Computed values

## InAl4N2P3 [R3m], +2% biaxial strain in the (0001) plane, other dimensions held
B1WC results
calculated band gap: 0.67 eV

## La$_{2}$Cu$_{6}$Ga [P$\bar{3}$m1, No. 164]
PET-MAD-S 1.6 (machine-learned potential) results
formation energy: -0.18 eV/atom

## AsN$_{2}$F$_{5}$ [Immm, No. 71]
DD-PBE0 results
calculated smallest direct gap: 10.93 eV

## LiCdInSe$_{3}$ [Cm, No. 8], +3% biaxial strain in the (010) plane, other dimensions held
r2SCAN results
energy relative to the unstrained cell: 12.09 meV/atom
mean in-plane stress, positive in tension: 2.220 GPa

## TiMn$_{4}$Mo [F$\bar{4}$3m, No. 216]
PET-OMat-S (machine-learned potential) results
formation energy: -0.17 eV/atom

## MoCr$_{4}$Al [F$\bar{4}$3m, No. 216]
PET-OMAD-S (machine-learned potential) results
volume: 12.5 Å³/atom

## Ta$_{5}$WTi$_{4}$ [P4/mmm, No. 123], at 3 GPa
r²SCAN+rVV10 results
volume: 16.9 Å³/atom

## Al$_{7}$P$_{6}$Sb [Cm, No. 8], -0.75% uniaxial strain along [010]
PET-OMat-S (machine-learned potential) results
energy relative to the unstrained cell: 0.427 meV/atom
uniaxial stress, positive in tension: -0.808 GPa